Calculated properties

Calculations on LaAu2 (P6/mmm) with phonons alone in r2SCAN, at 300 K yield a r2SCAN electron mean free path at 300 K of 4.6 nm.

With phonons alone in r2SCAN, at 300 K, we obtain for tetragonal NiPdZn2 (P4/mmm, No. 123) a r2SCAN electron mean free path at 300 K of 25.9 nm.

Calculations on hexagonal YbGaAl (P63mc, No. 186) with phonons alone in r2SCAN, at 300 K yield a r2SCAN electron mean free path at 300 K of 24.3 nm.

With phonons alone in r2SCAN, at 300 K, we obtain for orthorhombic LaThBeSi3 (C2221, No. 20) a r2SCAN electron mean free path at 300 K of 6.9 nm.

With phonons alone in r2SCAN, at 300 K, we obtain for CaGaGe (P63/mmc) a r2SCAN electron mean free path at 300 K of 6.5 nm.

Calculations on Pd2PtTl3 (Cmmm) with phonons alone in r2SCAN, at 300 K yield a r2SCAN electron mean free path at 300 K of 9.1 nm.

With phonons alone in r2SCAN, at 300 K, we obtain for cubic MgPd2Ga (Fm-3m, No. 225) a r2SCAN electron mean free path at 300 K of 11.2 nm.

Calculations on orthorhombic Li2PtH2 (Immm, No. 71) with phonons alone in r2SCAN, at 300 K yield a r2SCAN electron mean free path at 300 K of 55.5 nm.

With phonons alone in r2SCAN, at 300 K, we obtain for Zr2N (P42/mnm) a r2SCAN electron mean free path at 300 K of 5.8 nm.

With phonons alone in r2SCAN, at 300 K, we obtain for YAl2Si2 (P-3m1) a r2SCAN electron mean free path at 300 K of 12.0 nm.

Calculations on trigonal La2PI2 (P-3m1, No. 164) with phonons alone in r2SCAN, at 300 K yield a r2SCAN electron mean free path at 300 K of 6.9 nm.

Calculations on tetragonal CsRuIrAs2 (I-4m2, No. 119) with phonons alone in r2SCAN, at 300 K yield a r2SCAN electron mean free path at 300 K of 15.2 nm.

Calculations on TiBeC (P-6m2) with phonons alone in r2SCAN, at 300 K yield a r2SCAN electron mean free path at 300 K of 49.6 nm.

With phonons alone in r2SCAN, at 300 K, we obtain for rhombohedral LiCa2Al3 (R-3m, No. 166) a r2SCAN electron mean free path at 300 K of 6.8 nm.

With phonons alone in r2SCAN, at 300 K, we obtain for cubic V6IrSi (Pm-3, No. 200) a r2SCAN electron mean free path at 300 K of 1.6 nm.

With phonons alone in r2SCAN, at 300 K, we obtain for hexagonal KCa2Cu2 (P-6m2, No. 187) a r2SCAN electron mean free path at 300 K of 25.4 nm.

Calculations on LaRu2P2 (I4/mmm) with phonons alone in r2SCAN, at 300 K yield a r2SCAN electron mean free path at 300 K of 3.3 nm.

Calculations on hexagonal Hf2ZrHgB4 (P-6m2, No. 187) with phonons alone in r2SCAN, at 300 K yield a r2SCAN electron mean free path at 300 K of 19.7 nm.

Calculations on trigonal Sc3Be8P8 (P-3m1, No. 164) with phonons alone in r2SCAN, at 300 K yield a r2SCAN electron mean free path at 300 K of 9.4 nm.

With phonons alone in r2SCAN, at 300 K, we obtain for trigonal Li3PdPt2 (P-3m1, No. 164) a r2SCAN electron mean free path at 300 K of 28.4 nm.

With phonons alone in r2SCAN, at 300 K, we obtain for Sc3TlN (Pm-3m) a r2SCAN electron mean free path at 300 K of 9.6 nm.

Calculations on tetragonal TiGeTe (P4/nmm, No. 129) with phonons alone in r2SCAN, at 300 K yield a r2SCAN electron mean free path at 300 K of 13.4 nm.

Calculations on hexagonal Th3Si5H (P-62m, No. 189) with phonons alone in r2SCAN, at 300 K yield a r2SCAN electron mean free path at 300 K of 3.1 nm.

With phonons alone in r2SCAN, at 300 K, we obtain for cubic ordered LiMg0.5Hg0.5 (Fm-3m, No. 225) a r2SCAN electron mean free path at 300 K of 10.0 nm.

With phonons alone in r2SCAN, at 300 K, we obtain for tetragonal YOs2Si2 (I4/mmm, No. 139) a r2SCAN electron mean free path at 300 K of 7.3 nm.

With phonons alone in r2SCAN, at 300 K, we obtain for ZrGeSb (P4/nmm) a r2SCAN electron mean free path at 300 K of 8.9 nm.

Calculations on rhombohedral Y2P (R-3m, No. 166) with phonons alone in r2SCAN, at 300 K yield a r2SCAN electron mean free path at 300 K of 5.6 nm.

Calculations on tetragonal CaNiGeN (P4/nmm, No. 129) with phonons alone in r2SCAN, at 300 K yield a r2SCAN electron mean free path at 300 K of 9.1 nm.

With phonons alone in r2SCAN, at 300 K, we obtain for tetragonal YbNi2GeP (I4mm, No. 107) a r2SCAN electron mean free path at 300 K of 6.8 nm.

With phonons alone in r2SCAN, at 300 K, we obtain for hexagonal CaZrB4 (P6/mmm, No. 191) a r2SCAN electron mean free path at 300 K of 11.0 nm.

Calculations on rock salt HfC with phonons alone in r2SCAN, at 300 K yield a r2SCAN electron mean free path at 300 K of 24.8 nm.

Calculations on rhombohedral Li2LaCu2Si2 (R-3m, No. 166) with phonons alone in r2SCAN, at 300 K yield a r2SCAN electron mean free path at 300 K of 11.7 nm.